DFT results

monoclinic GaAl3As2PSb (space group Pm), biaxially strained by -1% in the (001) plane | DFT-PBEsol | mean atomic volume: 23.3 A^3/atom
TaPTe (space group C2/m) | PET-MAD-S 1.6 (machine-learned potential) | mean atomic volume: 19.7 A^3/atom
orthorhombic Co2RhNi3Mg6 (space group Immm), biaxially strained by -1% in the (001) plane | hybrid DFT (HSE06) | calculated bandgap: 0.00 eV
AuAsS2 (space group Cm) | r2SCAN+D3(BJ) | density: 6.174 g/cm³ | average nearest-neighbor distance: 2.218 Å | a-axis length: 11.38 Å | b-axis length: 3.720 Å | unit-cell edge length c: 4.389 Å | angle β between the conventional lattice vectors a and c: 103.3 degrees
tetragonal Li2MgZnAs2 (space group P-4m2) | SCAN | calculated bandgap: 1.51 eV
trigonal BaMg2SbBi (space group P3m1), same cell size and shape as SrMg2SbBi | DFT (r2SCAN) | calculated minimum direct energy gap: 1.675 eV
InAlSe2 (space group C2/m), on the lattice of InAlS2 | TPSS | electronic DOS in a window of about ±0.2 eV centered on the Fermi energy: 0.057 states/eV per atom
rhombohedral AlP3 (space group R-3m) | optPBE-vdW | electronic DOS in a window of about ±0.2 eV centered on the Fermi energy: 0.090 states/eV per atom | Hill shear modulus: 37.64 GPa | VRH-averaged elastic modulus E: 94.91 GPa | C11: 163.2 GPa | C12: 46.68 GPa | C13: 27.93 GPa